Simulation summary

According to r²SCAN, tetragonal La3Ir2B2N3 [I4/mmm] has a ρ of 9.49 g/cm³, a ΔE vs. competing phases of 0 meV/atom, a cohesive energy E_c of 6.58 eV atom⁻¹ and a total DOS at the Fermi energy of 0.26 per eV per atom.